Calculated properties

[HSE06] cubic perovskite SrSiO₃, La-on-Sr substitution (La_Sr), site fraction 1/8: calculated maximum bandgap in the neighbourhood of the Fermi energy = 4.212 eV, calculated gap between the highest occupied and lowest unoccupied levels = 0.000 eV
[HSE06] alpha-GeSe (space group Pnma), Br substituting for Se, 1 in 16: calculated maximum bandgap in the neighbourhood of the Fermi energy = 1.066 eV, calculated gap between the highest occupied and lowest unoccupied levels = 0.000 eV [lab value: undoped GeSe (orthorhombic, Pnma): band gap = 1.1 eV (indirect)]
[AM05] cubic Sr₃SbBr₃ (space group #221): calculated maximum bandgap in the neighbourhood of the Fermi energy = 1.541 eV, calculated gap between the highest occupied and lowest unoccupied levels = 1.541 eV
[PBEsol] trigonal SrNiTeO₆ (space group #149): calculated maximum bandgap in the neighbourhood of the Fermi energy = 1.184 eV, calculated gap between the highest occupied and lowest unoccupied levels = 1.184 eV
[PBE0] Cd5SSe4 (space group I-4), neutral Cd vacancy (next to 1 S and 3 Se), 30-atom cell (remark: doubtful: the moment doesn't fit the electron count, so bands are partly filled on this k-mesh): calculated maximum bandgap in the neighbourhood of the Fermi energy = 1.363 eV, calculated gap between the highest occupied and lowest unoccupied levels = 0.000 eV, total spin magnetic moment of the cell = 1.75 μB, largest local spin magnetic moment μ_spin = 0.430 μB
[LDA] In2SeS (space group P-3m1): calculated maximum bandgap in the neighbourhood of the Fermi energy = 0.368 eV, calculated gap between the highest occupied and lowest unoccupied levels = 0.368 eV
[DD-r²SCANH] orthorhombic CuIrGeS₄ (space group #74): calculated maximum bandgap in the neighbourhood of the Fermi energy = 1.232 eV, calculated gap between the highest occupied and lowest unoccupied levels = 1.232 eV
[HSE06] trigonal ordered PbSn₂Se₂.₅Te₀.₅ (space group #156): calculated maximum bandgap in the neighbourhood of the Fermi energy = 0.401 eV, calculated gap between the highest occupied and lowest unoccupied levels = 0.401 eV
[HSE06] monoclinic Sr₂MgTeO₆ (space group #12), Se-on-O substitution (Se_O) (5-fold site), site fraction 1/24: calculated maximum bandgap in the neighbourhood of the Fermi energy = 3.691 eV, calculated gap between the highest occupied and lowest unoccupied levels = 3.691 eV
[HSE06] tetragonal ordered In₀.₂Al₀.₈Sb (space group #119), neutral Al-on-Sb antisite (Al_Sb) (site 3 of 3), 30-atom supercell (remark: doubtful: the moment doesn't fit the electron count, so bands are partly filled on this k-mesh): calculated maximum bandgap in the neighbourhood of the Fermi energy = 1.184 eV, calculated gap between the highest occupied and lowest unoccupied levels = 0.000 eV, total spin magnetic moment of the cell = 0.750 μB, largest local spin magnetic moment μ_spin = 0.062 μB
[HSE06] β-Al₂TiO₅ (space group #63), Cr-on-Ti substitution (Cr_Ti), site fraction 1/6: calculated maximum bandgap in the neighbourhood of the Fermi energy = 3.162 eV, calculated gap between the highest occupied and lowest unoccupied levels = 3.162 eV, total spin magnetic moment of the cell = 2 μB, largest local spin magnetic moment μ_spin = 1.728 μB
[HSE06] monoclinic Na₂In₂GeSe₆ (space group #9): calculated maximum bandgap in the neighbourhood of the Fermi energy = 2.492 eV, calculated gap between the highest occupied and lowest unoccupied levels = 2.492 eV [lab value: band gap = 2.47 eV (monoclinic)]